Compound; Theory; Remark; TS Cl···H distance (bond cleavage) [Å]; abs(ν_imag) at the TS, rigid slab [cm⁻¹]; q_Bader(ads) at the TS [e]; ZPE difference between transition state and initial state [eV]
reaction HCl* → Cl* + H* on Mo/Si-terminated tetragonal MoSi2(110); rev-vdW-DF2; the saddle is mainly another motion than the bond's breaking; 1.34; 303; -0.06; -0.04